Calculated properties

Calculations on Ag3 As1 Ge2 Yb3 (space group P-62m) with r²SCAN yield a heat of formation of -0.67 eV/atom. With r²SCAN, we obtain for Heusler LuPd2In a heat of formation of -0.89 eV/atom. Calculations on Cs1 S3 Y2 (space group P-3m1) with r²SCAN yield a heat of formation of -2.17 eV/atom. With PBE, we obtain for Mg1 Pd2 Sn1 (space group Fm-3m) a heat of formation of -0.66 eV/atom. With HSE06+D3, we obtain for Br2 Nb1 S2 (space group C2/m) a heat of formation of -0.96 eV/atom. Calculations on C1 Mg4 N2 O3 (space group R-3m) with r²SCAN yield a heat of formation of -2.05 eV/atom. With r²SCAN, we obtain for CaHgPb (space group P63mc) a heat of formation of -0.52 eV/atom. With r²SCAN, we obtain for K1 Na1 S1 (space group P4/nmm) a heat of formation of -1.29 eV/atom.